Simulation summary

Calculations on MgZn2SSe2 (P3m1) with r2SCAN yield an average volume per atom of 18 Å3/atom.
With rVV10, we obtain for C6H14Cl4CoN2 (P2_1/c, No. 14) a maximum spin magnetic moment on a single atom of 2.418 μ_B.